First-principles data

PBEsol run on Zr₃Sc [Pm3̄m], +1.12% shear deformation between [110] and [001] (remark: doubtful: it includes the strain energy of another functional's geometry) finished: energy relative to the unstrained cell = 0.387 meV/atom
MACE-MPA-0+D3(BJ) (machine-learned potential) run on ordered Ga₀.₈₇₅Al₀.₁₂₅N [Cm], ε_[010] = -0.5%, uniaxial finished: energy relative to the unstrained cell = 0.239 meV/atom, uniaxial stress, positive in tension = -1.359 GPa
PBE run on ordered Sn₀.₅Si₀.₅O₂ [Cmmm], under biaxial strain of +0.8% in the (001) plane finished: energy relative to the unstrained cell = 1.337 meV/atom, mean in-plane stress, positive in tension = 2.966 GPa
LAK run on Sn2STe, sheet, +4% biaxial strain in its plane finished: energy relative to the unstrained cell = 25.83 meV/atom, mean in-plane stress, positive in tension = 1.836 N/m
GFN1-xTB (tight binding) run on SnSi₅ [C2/m], under biaxial strain of -1.5% in the (100) plane finished: energy relative to the unstrained cell = 4.966 meV/atom, mean in-plane stress, positive in tension = -2.292 GPa
MACE-MPA-0 (machine-learned potential) run on ordered Sn₀.₅Ge₀.₂₅Si₀.₂₅O₂ [C2], ε_[100] = -1.5%, uniaxial finished: energy relative to the unstrained cell = 0.299 meV/atom, uniaxial stress, positive in tension = -0.342 GPa
PET-OMat-S (machine-learned potential) run on IrCo [P6₃/mmc], under biaxial strain of +2.4% in the (0001) plane (remark: not the ground state) finished: energy relative to the unstrained cell = 22.65 meV/atom, mean in-plane stress, positive in tension = 11.27 GPa
r²SCAN run on LaAgO₂ [P6̄m2], -4.5% (0001) biaxial strain, out-of-plane dimension fixed (remark: doubtful: it includes the strain energy of another functional's geometry) finished: energy relative to the unstrained cell = 35.67 meV/atom
PET-OMAD-S (machine-learned potential) run on paratellurite (tellurium dioxide), under biaxial strain of +1.5% in the (100) plane finished: energy relative to the unstrained cell = 1.809 meV/atom, mean in-plane stress, positive in tension = 1.204 GPa
PBEsol run on ordered Mg₀.₂Zn₀.₈O [Imm2], ε_[010] = -1.2%, uniaxial finished: energy relative to the unstrained cell = 0.647 meV/atom, uniaxial stress, positive in tension = -1.369 GPa
GFN1-xTB (tight binding) run on InGa5P6 [P3m1], +5.4% shear strain between [1-100] and [11-20] finished: energy relative to the unstrained cell = 7.678 meV/atom, shear stress = 2.020 GPa
PET-MAD-S 1.6+D3(BJ) (machine-learned potential) run on ordered MoS₀.₂₅Se₁.₇₅ [Pm], ε_[100] = -2.4%, uniaxial finished: energy relative to the unstrained cell = 6.079 meV/atom, uniaxial stress, positive in tension = -4.039 GPa
PET-OMat-S (machine-learned potential) run on Hg₂AsF [P6̄m2], +1.5% (0001) biaxial strain, out-of-plane dimension fixed finished: energy relative to the unstrained cell = 3.124 meV/atom, mean in-plane stress, positive in tension = 1.366 GPa
r2SCAN+rVV10 run on NbMo₃S₈ [Imm2], ε_[100] = -2.4%, uniaxial finished: energy relative to the unstrained cell = 7.278 meV/atom, uniaxial stress, positive in tension = -5.279 GPa
PET-OMat-S (machine-learned potential) run on CdMnSe2 [Cm], +1.6% biaxial strain in the (010) plane, other dimensions held finished: energy relative to the unstrained cell = 4.402 meV/atom, mean in-plane stress, positive in tension = 1.544 GPa
PBEsol run on GePbCSn [P3m1], +3% (0001) biaxial strain, out-of-plane dimension fixed finished: energy relative to the unstrained cell = 17.42 meV/atom, mean in-plane stress, positive in tension = 3.914 GPa